Simulation summary

Crystal, Space group, Case, Method, Electron work function [eV]
orthorhombic Ta4SiC2, "Cmcm, #63", (130) facet, r²SCAN, 4.11